Simulation summary

a bilayer of α-In2Se3-type In2Te3 (fourfold side down) on α-In2Se3-type In2Te3 (fourfold side up) midway between AcBbA BcCaB and AcBbA CaAbC stacking (atomic planes listed from the bottom, A/B/C for anions and a/b/c for cations) was studied in r2SCAN+rVV10 (remark: not checked against measurements; a layer's own planes slip at some shifts, so it may keep its form only by symmetry), where its stacking energy relative to AcBbA BcCaB equals 23.31 meV per unit cell and its interlayer distance between facing atomic planes equals 3.545 angstrom.